First-principles data

Al8AsSb7 (P3m1), Ge substituting for Al (site 6 of 8), 1 in 32 by HSE06 -> calculated gap between filled and empty levels 0.000 eV
chalcopyrite CuGaSe2 (I-42d), Mo substituting for Cu, 1 in 8 by vdW-DF2 -> calculated gap between filled and empty levels 0.000 eV
Sn3Ge8Si (Cm), neutral Sn interstitial, calculated in a cell of 36 atoms by HSE06 -> calculated gap between filled and empty levels 0.000 eV
tantalum tetratelluride (C2/c), Ni at the Ta position, on 1 of 6 sublattice sites by PBEsol -> calculated gap between filled and empty levels 0.000 eV
Ge6STe5 (P1), neutral Te-on-Ge antisite (site 5 of 6), calculated in a cell of 24 atoms by WC -> calculated gap between filled and empty levels 0.000 eV
Ga4NP2As (P-4m2), Si at the As position, on 1 of 4 sublattice sites by HSE06 -> calculated gap between filled and empty levels 0.000 eV, largest spin moment on one atom 0.169 μB
Pb4Sn2S5Se (Pm), As at the S position (site 1 of 5), on 1 of 20 sublattice sites by r2SCAN+rVV10 -> calculated gap between filled and empty levels 0.000 eV
indium(II) sulfide (Pnnm), Hf at the In position, on 1 of 16 sublattice sites by PBEsol -> calculated gap between filled and empty levels 0.000 eV, calculated widest gap near the Fermi level 0.373 eV; vs experimental value: undoped InS (β, orthorhombic, Pnnm): band gap = 2.07 eV (indirect)
SnSb2Te4 (R-3m), Pt at the Sb position, 25% Pt substitution by r²SCAN -> calculated gap between filled and empty levels 0.000 eV
barium zirconium oxide (I4/mcm), Bi at the Zr position, on 1 of 8 sublattice sites by HSE06 -> calculated gap between filled and empty levels 0.000 eV
SnSi6 (C2/m), neutral vacant Si site (site 6 of 6), calculated in a cell of 42 atoms by vdW-DF-cx -> calculated gap between filled and empty levels 0.000 eV
SnSi7Ge8 (P3m1), neutral O interstitial defect, calculated in a cell of 32 atoms by PBEsol -> calculated gap between filled and empty levels 0.179 eV, calculated widest gap near the Fermi level 0.232 eV
TaNiGa (F-43m), neutral vacant Ni site, calculated in a cell of 24 atoms by r²SCAN -> calculated gap between filled and empty levels 0.000 eV
CsRbPdS2 (Imm2), neutral vacant Pd site, calculated in a cell of 35 atoms by HSE06 -> calculated gap between filled and empty levels 1.332 eV, net spin moment of the cell 2 μB, largest spin moment on one atom 0.331 μB
PbSnS2 (P-1), Au at the Sn position, on 1 of 8 sublattice sites by HSE06 -> calculated gap between filled and empty levels 0.000 eV
In3NPAs (Cm) by HSE06 -> calculated gap between filled and empty levels 0.083 eV
TaNbP2 (C2), Ti substituting for Ta (site 2 of 2), 11.1% Ti by BEEF-vdW -> calculated gap between filled and empty levels 0.000 eV
CsVMo2O8 (P-3), Nb at the Mo position, on 1 of 6 sublattice sites by r2SCAN0 -> calculated gap between filled and empty levels 0.974 eV, net spin moment of the cell 5 μB
Ca2Al2O5 (Ima2), Co substituting for Al (4-fold site), 1 in 8 by AM05 -> calculated gap between filled and empty levels 0.260 eV
Sb2STe2 (Cm) by mBEEF -> calculated gap between filled and empty levels 0.107 eV
MgAg2SnSe4 (I-42m), Si substituting for Sn, 1 in 4 by PBEsol -> calculated gap between filled and empty levels 0.105 eV
NaSO2Br (P2_1/m), neutral S-on-Br antisite, calculated in a cell of 30 atoms by MS-B86bl -> calculated gap between filled and empty levels 1.117 eV
A-site-ordered spinel CuGaCr4S8, neutral Cu-on-Cr antisite, calculated in a cell of 28 atoms by HSE06 (remark: not the ground state; doubtful: the moment doesn't fit the electron count, so bands are partly filled on this k-mesh) -> calculated gap between filled and empty levels 0.000 eV, net spin moment of the cell 19.5 μB, largest spin moment on one atom 3.051 μB
niobium monoarsenide (I4_1md), In at the Nb position, on 1 of 18 sublattice sites by HSE06 -> calculated gap between filled and empty levels 0.000 eV